Computed values

According to PBEsol, the Mn-Fe-Pd compound Mn3FePd4 in No. 10 ((001)-plane biaxial strain: -0.5%) has a volume of 14.0 Å³ per atom.

At the HSE06+D3 level, scandium iodide (ScI3) in No. 176 (initialized in the P63 phase) shows a volume of 45.1 Å³ per atom.